Formula & Space group & Case & Theory & Remark & Result \\
\hline
PbSbF$_{7}$ & P2$_{1}$, no. 4 & - & HSE06 & - & calculated minimum direct energy gap 5.89 eV \\
HfFe & Fd$\bar{3}$m, no. 227 & - & r²SCAN & - & magnetic moment per atom 0.70 μ_B/atom \\
VPt & P4/mmm & elements: metals & r²SCAN & - & lowest antisite pair formation energy 1.54 eV \\
KCrP & P4/nmm, no. 129 & - & r2SCAN+rVV10 & the magnetic order is undecided & largest atomic magnetic moment 2.37 μB; saturation magnetization 0.36 T; magnitude of the spin polarization at the Fermi level 10 %; energy of the lowest non-ferromagnetic order relative to the ferromagnetic state 0.0 meV per magnetic atom \\
BaNb$_{8}$O$_{14}$ & P$\bar{3}$m1, no. 164 & - & r²SCAN & - & bulk elastic modulus 210 GPa \\
K$_{2}$PbSi$_{3}$O$_{9}$ & P6$_{3}$/m, no. 176 & neutral O vacancy, O-rich & r²SCAN & - & formation enthalpy 4.17 eV \\
Ti$_{12}$(PO$_{4}$)N$_{12}$ & I$\bar{4}$3m, no. 217 & - & r²SCAN & - & average volume per atom 10.1 Å³ per atom \\
Sn$_{2}$Se$_{3}$ & Pnma, no. 62 & - & r2SCAN+rVV10 & - & mass density 5.84 g cm⁻³; energy above the convex hull of competing phases 6 meV atom⁻¹; cohesion energy 3.46 eV per atom \\
Bi$_{3}$Mn$_{2}$SbS$_{8}$ & Cm, no. 8 & (3 1 $\bar{1}$) slab & r2SCAN+rVV10 & - & γ$_{surf}$ 0.51 J/m2 \\
Sr$_{2}$Zr$_{3}$N$_{5}$ & P2$_{1}$/m, no. 11 & - & GGA-PBEsol & - & average volume per atom 13.7 Å³ per atom \\
Y$_{12}$Co$_{35}$AlB$_{24}$ & Cmmm, no. 65 & - & r²SCAN & - & calculated band gap 0.00 eV \\
Pt$_{6}$Si$_{2}$As & I4/mmm, no. 139 & (0 0 1) slab & the study of adsorption in HSE06+D4 (starting from r2SCAN's structures) & - & adsorption energy of hydrogen from HSE06 with the D4 dispersion correction -0.56 eV; adsorption energy of sulfur from HSE06 with the D4 dispersion correction -0.50 eV; E$_{ads}$(H) − E$_{ads}$(S) (HSE06+D4) -0.05 eV \\
CuCrO$_{4}$ & Pnma, no. 62 & - & r2SCAN+rVV10 & - & mass density 4.23 g cm⁻³; energy above the convex hull of competing phases -60 meV atom⁻¹; cohesion energy 4.69 eV per atom \\
Y$_{8}$Al$_{3}$N$_{6}$ & P$\bar{3}$m1, no. 164 & - & r²SCAN & - & magnetic moment per atom 0.00 μ_B/atom \\
W$_{3}$Tc & Cmmm, no. 65 & - & r²SCAN & - & mass density 17.36 g cm⁻³; cohesion energy 7.48 eV per atom; density of states at the Fermi energy 0.794 per eV per atom \\
Cu2MgZrO4 & Pbcm & - & r²SCAN & - & magnetic moment per atom 0.00 μ_B/atom \\
RbKSi2 & P23 & - & r²SCAN & - & high-frequency dielectric constant ε$_{∞}$ (r2SCAN) 5.33 \\
AsP$_{3}$ & Pm, no. 6 & - & the study of doping limits (r2SCAN+rVV10, against HSE06's band edges) & - & E$_{F}$ − E$_{V}$ at the p-type doping limit -0.41 eV; n-type Fermi-level limit below E$_{C}$ -1.37 eV \\
TaWC$_{2}$ & P6$_{3}$/mmc, no. 194 & - & r²SCAN & - & magnetic moment per atom 0.00 μ_B/atom \\
FeAl10Mo9O30 & P1 & - & r2SCAN+U & - & average volume per atom 11.9 Å³ per atom \\
BaMgO$_{2}$ & P3$_{1}$21, no. 152 & (01$\bar{1}$1) slab & r²SCAN & - & γ$_{surf}$ 1.08 J/m2 \\
LaLuSe$_{3}$ & Pnma, no. 62 & - & r2SCAN+rVV10 & - & mass density 6.84 g cm⁻³; energy above the convex hull of competing phases 5 meV atom⁻¹; cohesion energy 5.61 eV per atom \\
Sc7ZrV7O29(CO3) & Cm & - & HSE06 & - & calculated band gap 4.06 eV \\
Ca$_{6}$Sb$_{2}$Te$_{3}$ & C2/m, no. 12 & neutral Te vacancy & r2SCAN+rVV10 & - & ΔM$_{tot}$ per vacancy 0.00 μB \\